DFT results

NiPt₃RhW (Cmcm), (110) surface, 8.1 Å thick film; DFT-HSE06; calculated VBM–CBM gap 0.00 eV
CaRh₂Y (P4/mmm); DFT-PBEsol (remark: without LO-TO splitting); highest optical phonon frequency at Γ 246 cm^-1
AgZn3InS5 (P1), Sb substituting for S (site 2 of 10), 1 in 20; vdW-DF2; calculated energy separation between the highest filled and lowest empty states 0.158 eV
LaY3LuP5 (Cm); DFT-r2SCAN; calculated VBM–CBM gap 0.00 eV
AgFe₂GaTe₄ (I4̄2m), iron-site rhodium (Rh_{Fe}), site fraction 1/8; vdW-DF (remark: doubtful: the moment doesn't fit the electron count, so bands are partly filled on this k-mesh); total spin moment per cell 2.028 Bohr magnetons; largest on-site spin moment 3.238 Bohr magnetons
AuLiP₂ (Cc), neutral phosphorus-site vacancy (V_{P}) (4-fold site), 32-atom simulation cell; DFT-PBEsol; average outward movement of the atoms coordinating the defect site -0.259 Å; maximum change in position of a host atom 1.076 Å
AuInPd₂Sn₂ (P3̄m1), (101̄0) surface, 7.9 Å thick film; DFT-HSE06; calculated VBM–CBM gap 0.00 eV
CdSb₂ (P3̄m1), (0001) surface, 21.9 Å thick film; PET-MAD-S 1.6 (machine-learned potential); surface energy σ 0.93 J/m²
Mo₇Ti (P2/m), neutral molybdenum-site vacancy (V_{Mo}) (site 2 of 4), supercell size: 32 atoms, chemical potential limit: Mo-rich; DFT-PBEsol; defect formation energy 3.53 eV
B₃Ga₂N₅ (Cm), neutral gallium-site vacancy (V_{Ga}) (site 2 of 2), relative to the pure elements, supercell of 30 atoms; DFT-r2SCAN; defect formation energy 4.85 eV
Ba3Mg6Pt3Ag2Au (Fmm2); HSEsol; density of states within about 0.4 eV of the Fermi energy 0.369 states/eV per atom
Ni₁₂Sb₃V (P4/mmm), nickel-site aluminum (Al_{Ni}) (site 5 of 5), 4.17% Al-doped; N12; density of states within about 0.4 eV of the Fermi energy 0.821 states/eV per atom
Zr2TiSi2 (P4/mbm), (100) surface, 10.2 Å film; DFT-HSE06; calculated VBM–CBM gap 0.00 eV
Al₄C₆Ti₃ (R3̄m), neutral titanium-site vacancy (V_{Ti}) (site 1 of 2), relative to the pure elements, supercell of 52 atoms; DFT-r2SCAN; defect formation energy 9.10 eV
AgPt₈ (P3̄1m), (0001) surface, 20.4 Å thick film; DFT-r2SCAN; electron work function 5.69 eV
AlCaSi (I4₁md); SevenNet-0 (machine-learned potential); isotropic shear modulus μ (Hill approximation) 18.68 GPa; aggregate Young's modulus Y (VRH) 50.04 GPa; C11 72.27 GPa; C12 31.50 GPa; C13 42.45 GPa; C33 101.4 GPa